Simulation summary

delafossite CuGaO2 [R-3m], temperature: 300, mass of: Ga, mass: 52.0 by Boltzmann equation in r2SCAN+U, with Ga's mass set to 52 → Tr(κ_ph)/3 at T = 300 K from the phonon Boltzmann equation at the r2SCAN+U level, with one atomic species assigned a different mass 32.10 W/(m·K), maximum directional κ_lat at T = 300 K from the phonon BTE with r²SCAN+U force constants and an artificial mass for one element 45.52 W/(m·K), minimum over directions of the lattice thermal conductivity κ_l at 300 K from r2SCAN+U Boltzmann transport with mass substitution on one element 25.39 W/(m·K), ratio of highest to lowest directional lattice thermal conductivity at 300 K from the Boltzmann transport equation with r2SCAN+U and a modified atomic mass for one element 1.79, average isotopically pure lattice thermal conductivity at 300 K (BTE, r2SCAN+U, atomic mass of one element modified) 32.66 W/(m·K), mean relative phonon linewidth at 300 K (BTE, r2SCAN+U, one element's mass changed) 2.06 %
MgMo₂O₄ [Fd-3m], temperature: 300, mass of: Mg, mass: 300.0 by Boltzmann equation in r2SCAN+U, with Mg's mass set to 300 (remark: without scattering by spins) → Tr(κ_ph)/3 at T = 300 K from the phonon Boltzmann equation at the r2SCAN+U level, with one atomic species assigned a different mass 16.92 W/(m·K), maximum directional κ_lat at T = 300 K from the phonon BTE with r²SCAN+U force constants and an artificial mass for one element 16.92 W/(m·K), minimum over directions of the lattice thermal conductivity κ_l at 300 K from r2SCAN+U Boltzmann transport with mass substitution on one element 16.92 W/(m·K), ratio of highest to lowest directional lattice thermal conductivity at 300 K from the Boltzmann transport equation with r2SCAN+U and a modified atomic mass for one element 1.00, average isotopically pure lattice thermal conductivity at 300 K (BTE, r2SCAN+U, atomic mass of one element modified) 18.82 W/(m·K), a-axis lattice thermal conductivity at 300 K (BTE, r2SCAN+U, atomic mass of one element modified) 16.92 W/(m·K)